At the r2SCAN+rVV10 level, the reaction O-H* + MoCl5 → O-MoCl4* + HCl at a full inhibitor layer of trimethoxy(propyl)silane (bound by Si(nPr)(OMe)3 + H* → SiC5H13O2* + CH4O; 2.8 per nm²) on amorphous SiO2 with 4.1 OH per nm² (1.45 nm² cell) (remark: one patch of a glass that a learned potential made; the slab has a lower form) shows a net Bader charge of the reacting O atom at the TS of -1.39 e, a net Bader charge of the reacting H atom at the TS of 0.49 e, a net Bader charge of the reacting Mo atom at the TS of 2.18 e and a net Bader charge of the reacting Cl atom at the TS of -0.42 e.